* CdSnPSb (space group R3m), (11-20) surface, 8.7 Å film: PBE+D3 (remark: doubtful: it includes the strain energy of another functional's geometry) surface energy per unit area 0.60 J/m²